Calculated properties

NaAg2Br2I (space group P3m1, no. 156), biaxially strained by +3% in the (11-20) plane by DFT (PBEsol) => volume 26 Å³ per atom
Se (space group Pm-3m, no. 221), biaxially strained by +2.4% in the (001) plane by DFT (PBE) (remark: doubtful) => mean Fermi velocity 14.69 10⁵ m/s, energy relative to the unstrained cell 12.37 meV/atom